fluorinated monoclinic HfO2(-111), with 18.3 F per nm², one impact of a neutral 5 eV F atom, incident along the normal, on a line that passes 1.14 Å from F 1.0 Å above the top and 1.30 Å from Hf 0.5 Å below the top, slab at 0 K
functional: r²SCAN molecular dynamics
remark: one trajectory, not a mean
greatest depth of the F (below the host's highest atom, negative above it): -0.58 Å
closest approach of the projectile to any F atom: 1.58 Å
closest approach of the projectile to any Hf atom: 1.82 Å
closest approach of the projectile to any O atom: 1.73 Å

bare Ru(0001), one impact of a neutral 25 eV F atom, incident along the normal, aimed at a point 0.1 Å from the highest Ru atom, on a line that passes 0.10 Å from Ru at the top and 1.48 Å from Ru 2.0 Å below the top, slab at 0 K
functional: r²SCAN molecular dynamics
remark: one trajectory, not a mean
greatest depth of the F (below the host's highest atom, negative above it): -1.13 Å
closest approach of the projectile to any Ru atom: 1.17 Å
greatest recoil energy of any of the slab's Ru atoms: 13.58 eV